compound; space group; system; method; remark; result
monoclinic ZrO2; P21/c; Fe on Zr's site; DD-RSH-CAM; -; "d_min(Fe–O), q = +2 1.92 Å; off-centre displacement of the Fe atom at charge +2 0.38 Å; d_min(Fe–O), q = +1 1.92 Å; off-centre displacement of the Fe atom at charge +1 0.31 Å; d_min(Fe–O), q = 0 2.01 Å; off-centre displacement of the Fe atom at charge 0 0.13 Å"
hydroxyl-covered anatase TiO₂(001) with a terminal OH density of 4.7 × 10¹⁴ cm⁻²; -; "C atom (in C8H25HfN4; bonded to 3 H and N; one of 8 alike) of reacted Hf(NMe2)4 (turned into C8H25HfN4 (with H from the slab, on O and Ti)), adsorbed at a surface density of 0.78 × 10¹⁴ per cm²"; HSE06 ΔSCF on r²SCAN+rVV10 geometries; "not checked against measurements; the real surface's full reconstruction is left out; other products may be lower"; C 1s XPS chemical shift vs. C bonded to 3 H and one N in gaseous tetrakis(dimethylamido)hafnium -0.31 eV
dissociation of adsorbed CH into C* and H* on Pt(111); -; -; rev-vdW-DF2; not checked against measurements; ΔEr (each adsorbed species calculated separately) 0.46 eV
fcc Rh(100) with 7.8 C atoms per nm², deposited at random and annealed; -; mean of 2 samples, 116 Å² surface cell; PBEsol + Boltzmann transport; the same calculation in r2SCAN missed its lab check; "1 − p, with p the Fuchs specularity parameter (0 for specular reflection) 0.656; dρ/d(1/t) per surface in the thick-film limit 4.40 μΩ cm nm"
gas-phase reaction e + MoO₂HCl → Mo(O)HCl + O⁺ + 2e; -; -; ωB97M-V//ωB97X-D3(BJ); not checked against measurements; thermochemical threshold Eth(0 K) 19.81 eV
amorphous InGaZnO4; -; "O atom (bonded to 1 In, 1 Ga and 2 Zn; 3.34 Å from the defect) at an O vacancy (charge +2; the missing O was bonded to 2 In and 1 Ga; nearest metals Ga at 2.4 Å, In at 2.5 Å, In at 2.5 Å, Ga at 3.0 Å and Zn at 3.1 Å)"; LAK on r²SCAN geometries; "such values missed their lab check; a learned potential made the glass"; ¹⁷O NMR quadrupolar coupling parameter C_Q -1.83 MHz
gaseous Si(NsBu2); -; name: (di-sec-butylamido)silicon; PBE0-D3(BJ)//ωB97X-D3(BJ); "not checked against measurements; a ground state's spin is unsure"; "EA_ad 0.30 eV; vertical detachment energy of the anion 0.41 eV"
*CH₃C(CH)CH₃ → *CH₃C(C)CH₃ + *H over Ru(10-15); -; -; rev-vdW-DF2; this method missed its lab check; intrinsic activation energy of the surface step, from the adsorbed reactant 0.29 eV
gas-phase reaction GaH2(NEt2) → GaH3 + EtN=CHMe; -; -; PBE0-D3(BJ); not checked against measurements; "one-step enthalpic barrier at 298 K 134.6 kJ mol⁻¹; entropy change from reactants to transition state at 298 K and 1 bar, one step -8 J/(mol K)"
diffusion of host Ti atoms along the [1-210](10-12) STGB of HCP titanium; -; -; r²SCAN; "this method missed its lab check; the host has moments that may be an artifact; not relaxed in its magnetic state"; "Em(V_Ti) along [1-210] 0.49 eV; Em(V_Ti) along [10-1-1] 0.66 eV"
gas-phase dissociative electron attachment e⁻ + Nb(vinyl)Cl4 → NbCl4⁻ + C2H3; -; -; ωB97M-V//ωB97X-D3(BJ); not checked against measurements; thermochemical threshold Eth(0 K) -0.79 eV
amorphous HfO2 with 6.7 OH per nm²; -; methanethiol adsorbed, 1.19 nm² cell, gas at 10 Pa; transition-state theory on rev-vdW-DF2//r²SCAN+rVV10; "not checked against measurements; one patch of a glass that a learned potential made"; lg θeq for molecular adsorption at 250 °C, with no reactions considered -5.7
Ni₂Si; Pnma, #62; (102) facet, outer planes as cut: Ni/Ni/Ni2/Ni2 at depths of 0.0/0.5/0.9/1.2 Å, axes: 5.0 × 3.7 × 7.0 Å; RPBE//rev-vdW-DF2; not checked against measurements; surface energy (at mid-range chemical potentials) 2.53 J m-2
monoclinic Ga₂O₃; -; Te-on-O substitution, 3-fold Ga-coordinated O site, mean distance 1.91 Å, total magnetic moment 0 μB for q = +4 and 1 μB for q = +3; DD-r²SCAN; "the same atoms are lower as another defect; a lower electronic state was found; one charge is never the lowest (negative U); an unsure charge correction; from an extrapolated curve; such values missed their lab check"; Franck–Condon shift dFC in charge state +3, from the geometry of charge state +4 2.22 eV
AlH(CH3)Br adsorbed on Al-terminated Al3Ta(110); -; -; r²SCAN+rVV10//rev-vdW-DF2; the same calculation in rev-vdW-DF2 missed its lab check on binding energies; "adsorption free energy in the harmonic approximation at 200 °C and 10 Pa -0.89 eV; adsorption free energy in the harmonic approximation at 300 °C and 10 Pa -0.62 eV; adsorption free energy in the harmonic approximation at 400 °C and 10 Pa -0.35 eV"
the reaction Ir(hfac)(CO)* → Ir(hfac)* + CO* on Ir(111); -; hfac: hexafluoroacetylacetonate; r²SCAN+rVV10//rev-vdW-DF2; the same calculation in rev-vdW-DF2 missed its lab check; intrinsic activation energy of the surface step, from the adsorbed reactant 0.65 eV